Zn segregated to a substitutional site at the Σ5 (210)[001] STGB in fcc Cu, GB coverage of one Zn atom per 0.14 nm², uniaxial strain along the GB normal at 0 K with no lateral strain, 30-site bicrystal supercell, shortest dimension 3.6 Å, 12 Å between GBs, zero strain at the solute-free bicrystal length, positive in tension by r²SCAN -> normal stress σ at a strain of 18% 18.2 GPa, normal stress σ at a strain of 19.5% 18.4 GPa